* V3Ta2Al (P4/mmm): hybrid DFT (HSE06) compression modulus 180 GPa
* Na2LiSbS4 (C2): MACE-MPA-0 (machine-learned potential) compression modulus 19 GPa
* SnGe2Si3N8 (Pm): MACE-MPA-0 (machine-learned potential) compression modulus 169 GPa
* cubic ZnCu4In (#216): PET-OMat-S (machine-learned potential) compression modulus 103 GPa
* cubic NiRhPdGa (#216): PET-OMat-S (machine-learned potential) compression modulus 180 GPa
* monoclinic CoNiRhSe4 (#8): PET-OMat-S (machine-learned potential) compression modulus 85 GPa
* trigonal InAl5As4P2 (#156): DFT (PBEsol) compression modulus 73 GPa
* hexagonal SrFe2O6 (#193), in the SrRu2O6 lattice: DFT (r2SCAN) compression modulus 64 GPa
* hexagonal MoCo3B2 (#191): PET-OMat-S (machine-learned potential) compression modulus 255 GPa
* cubic Co4CuIn (#216): MACE-MPA-0 (machine-learned potential) compression modulus 153 GPa
* tetragonal Hf8Ru3Pd (#123): DFT (PBEsol) compression modulus 158 GPa
* RuAl2 (Fm-3m): DFT (PBEsol) compression modulus 135 GPa